{"formula": "Sr₃BaS₄", "sg": "Cmmm", "xc": "r²SCAN", "unit-cell parameter a [Å]": 8.694, "b [Å]": 12.29, "c-axis lattice parameter [Å]": 4.341}
{"formula": "FeCsS₂O₈", "sg": "P3̄", "case": "nitrogen on the oxygen site (2-fold site), N doping level: 12.5%", "xc": "PBEsol+DMFT", "remark": "not the ground state", "highest long-lived on-site d-electron moment in the paramagnetic (PM) phase [μB]": 3.964, "highest instantaneous on-site magnetic moment of the d electrons [μB]": 4.074}
{"formula": "LiNaSeO₄", "sg": "I4̄", "case": "(100) face, film thickness 5.3 Å", "xc": "HSE06", "surface energy γ [J/m²]": 0.21}
{"formula": "Sn₄Au₅Cu", "case": "(110)-cut slab, ~12 Å thick, outermost Sn replaced by Ag", "xc": "PBEsol", "avg. NN distance rNN [Å]": 2.663, "thickness d from the bottommost to the topmost atom [Å]": 9.837, "substituent–host nearest-neighbor distance in the film [Å]": 2.713}
{"formula": "GaIn₂Mg", "sg": "F222", "xc": "PBEsol", "computed VBM–CBM gap [eV]": 0.00}
{"formula": "wollastonite-type calcium metagermanate", "case": "gold on the germanium site (site 2 of 3), sublattice concentration 1/6", "xc": "BEEF-vdW", "remark": "doubtful: it includes the strain energy of another functional's geometry", "substitution energy E_sub [eV]": 7.16}
{"formula": "La-438", "sg": "Fmmm", "case": "iridium on the nickel site (site 1 of 2), sublattice concentration 1/6", "xc": "PBEsol+DMFT", "highest long-lived on-site d-electron moment in the paramagnetic (PM) phase [μB]": 0.880, "highest instantaneous on-site magnetic moment of the d electrons [μB]": 1.054}
{"formula": "Mo₂Ti", "case": "(110)-cut slab, ~11 Å thick, outermost Ti replaced by Nb", "xc": "HSE06", "computed VBM–CBM gap [eV]": 0.00}
{"formula": "Ga₂Rh₂Sr", "sg": "I4/mmm", "case": "(100) face, film thickness 4.3 Å", "xc": "HISS+SOC", "remark": "doubtful: it includes the strain energy of another functional's geometry", "surface energy γ [J/m²]": 1.41}
{"formula": "Ta2WGe6", "sg": "C222", "case": "(001) surface, 13.4 Å film", "xc": "r²SCAN", "workfunction [eV]": 4.30}
{"formula": "V₂NbZrGe₂", "sg": "P4mm", "xc": "PBEsol+DMFT", "highest long-lived on-site d-electron moment in the paramagnetic (PM) phase [μB]": 0.126, "highest instantaneous on-site magnetic moment of the d electrons [μB]": 1.835}
{"formula": "Zr2Sn2FeNi", "sg": "P4212", "xc": "PBEsol", "mean atomic volume [A^3/atom]": 17.3}